Simulation summary

cubic GaSb (gallium(III) antimonide) (F-43m), (111) biaxial tension, equal in-plane strains, zero out-of-plane normal stress; r2SCAN (remark: on a k-mesh that may miss the band edges); computed bandgap under a biaxial strain of 22% 0.00 eV; computed bandgap under a biaxial strain of 24% 0.00 eV; computed bandgap under a biaxial strain of 26% 0.00 eV